First-principles data

| Crystal | Space group | System | observed | Functional | Workfunction [eV] |
|---|---|---|---|---|---|
| α-Sc | - | (0001) face | Sc (hcp, P63/mmc): work function 3.5 eV | r2SCAN+rVV10 | 3.7 |
| RbCd₄As₃ | R3̄m | (0001) face | - | r2SCAN | 1.2 |
| Ti4TaIr | P4/mmm | (103) surface | - | r2SCAN | 4.5 |
| Ta₃W | Immm | (015) face | - | r2SCAN | 4.1 |
| Ti₅Al₂CN₂ | R3̄m | (011̄2) face | - | r2SCAN | 3.8 |
| CeZnGeO | P4/nmm | (101) face | - | r2SCAN | 4.3 |
| Ti₇Ta₈CoC₁₆ | P1̄ | (302̄) face, non-spin-polarized | - | r2SCAN | 3.8 |
| Ba₃PdZn₂ | C2/m | (201) face | - | r2SCAN | 2.5 |
| CeCo₃Cu₂ | P6/mmm | (213̄0) face | - | RPBE | 3.2 |
| CaCu₄P₂ | P4₂/mnm | (111) face | - | r2SCAN | 3.5 |
| Pt₃Be₂ | P3̄m1 | (101̄0) face | - | r2SCAN | 4.9 |
| Na₂Zn₃ | R3̄m | (0001) face | - | r2SCAN | 2.7 |
| V3W4Mo4 | C2/m | (20-1) surface | - | r2SCAN | 4.0 |
| Sc₂Ge | Pnma | (101) face | - | r2SCAN | 3.5 |
| HfZr₅C₅ | C2/m | (010) face | - | r2SCAN | 3.5 |
| HfTi3N | C2/m | (31-2) surface | - | r2SCAN | 4.0 |
| Zr₂Au | I4/mmm | (105) face | - | r2SCAN | 3.9 |
| MnFe4Ga | P-1 | (10-3) surface | - | r2SCAN | 4.6 |
| PaIr3 | Pm-3m | (111) surface | - | r2SCAN | 4.3 |
| Er₂Zr₃Sn₄ | P6₃/mcm | (303̄4) face | - | r2SCAN | 3.8 |
| Fe₈Al | R3̄ | (0001) face | - | r2SCAN | 4.1 |
| Mn4Fe3Al2 | P-1 | (100) surface | - | r2SCAN | 4.2 |
| HfZr₂O | C2/c | (010) face | - | r2SCAN | 3.6 |
| Sc2CoGeSi | C2/m | (001) surface | - | r2SCAN | 3.6 |
| MgPd5Te | P4/mmm | (113) surface | - | r2SCAN | 4.7 |
| Gd₂Ni₂In | Cmmm | (061) face | - | r2SCAN | 3.4 |
| YRh₂Si | P6₃/mmc | (0001) face | - | r2SCAN+rVV10 | 3.0 |
| Sc2TiPt3 | P4/mmm | (110) surface | - | r2SCAN | 3.7 |
| Zr₂TiN₃ | Immm | (010) face | - | r2SCAN+rVV10 | 2.4 |
| Nd₃Ag₄Sn₄ | Immm | (121) face | - | r2SCAN | 4.0 |
| Hf2ZnN | Cmcm | (150) surface | - | r2SCAN | 3.6 |
| CaAgZn | C2/m | (001) surface | - | r2SCAN+rVV10 | 3.0 |